AgRh$_{4}$Mg$_{5}$ [P4/mmm] / DFT-r2SCAN / real relative permittivity (n² − k²) at 633 nm: -10 / imaginary part of the dielectric function at 633 nm: 14
CuSrTe$_{2}$Se$_{4}$ [I$\bar{4}$2m] / r²SCAN+rVV10 / real relative permittivity (n² − k²) at 633 nm: -1.7 / imaginary part of the dielectric function at 633 nm: 7.1